{"formula": "monoclinic La2CuTiO6", "sg": "No. 15", "xc": "HSE06", "largest atomic moment [μB]": 0.69, "magnetisation [T]": 0.00, "lead of parallel spins over the best other order [meV per magnetic atom]": -167}
{"formula": "tetragonal Mn2SiTe4", "sg": "No. 115", "xc": "r2SCAN+rVV10", "largest atomic moment [μB]": 4.04, "magnetisation [T]": 0.00, "lead of parallel spins over the best other order [meV per magnetic atom]": -479}
{"formula": "monoclinic Gd2Mo3O12", "xc": "r²SCAN", "remark": "the magnetic order is undecided", "largest atomic moment [μB]": 6.88, "magnetisation [T]": 0.70, "lead of parallel spins over the best other order [meV per magnetic atom]": 0.0}
{"formula": "Sr2Co2ScN3", "sg": "P2/m", "xc": "r²SCAN", "largest atomic moment [μB]": 1.43, "magnetisation [T]": 0.00, "size of the spin polarisation at Fermi level [%]": 0.00}
{"formula": "monoclinic FeCuAsI", "sg": "No. 14", "xc": "r2SCAN+rVV10", "largest atomic moment [μB]": 2.99, "magnetisation [T]": 0.00, "lead of parallel spins over the best other order [meV per magnetic atom]": -121}
{"formula": "triclinic CrBi3As", "sg": "No. 2", "xc": "r2SCAN+rVV10", "largest atomic moment [μB]": 2.89, "magnetisation [T]": 0.00, "size of the spin polarisation at Fermi level [%]": 5, "lead of parallel spins over the best other order [meV per magnetic atom]": -105}
{"formula": "triclinic RhVOF4", "sg": "No. 1", "xc": "r2SCAN+U", "remark": "the magnetic order is undecided", "largest atomic moment [μB]": 1.54, "magnetisation [T]": 0.28, "lead of parallel spins over the best other order [meV per magnetic atom]": 0.0}
{"formula": "orthorhombic CuRu3O8", "sg": "No. 65", "xc": "r2SCAN+U", "largest atomic moment [μB]": 0.99, "magnetisation [T]": 0.11, "size of the spin polarisation at Fermi level [%]": 53}